Calculated properties

monoclinic HfO2(-111) fluorinated to 18.3 F atoms/nm², F atom (bonded to Mo, and to Hf of the surface) of intact adsorbed MoF6, adsorption density 0.76 nm⁻²; r2SCAN+rVV10 (remark: the surface is metastable, as it has a lower form; a bond of the surface opens); bond length F-Mo: 1.91 Å; bond length F-Hf (to the surface): 2.37 Å; height above the adsorbate-free surface's top heavy atom: 0.1 Å